Computed values

formula  case  theory  remark  areal density of contacts from the film's Al to the electrode's Ti [per nm²]  shortest length of contacts from the film's Al to the electrode's Ti [Å]  mean length of contacts from the film's Al to the electrode's Ti [Å]  areal density of contacts from the film's Sc to the electrode's Ti [per nm²]  shortest length of contacts from the film's Sc to the electrode's Ti [Å]  mean length of contacts from the film's Sc to the electrode's Ti [Å]
a shorted capacitor of wurtzite Al0.67Sc0.33N (0001) between TiN(001) electrodes  8 cation planes thick, ordered alloy with zigzag chains of the rarer cation, rock-salt TiN strained to fit the film, abrupt single-domain model, at the interface that the polarization points toward  r2SCAN+rVV10  not checked against measurements; the electrode is strained by up to 5.6%  21.7  2.81  3.04  14.5  2.92  3.31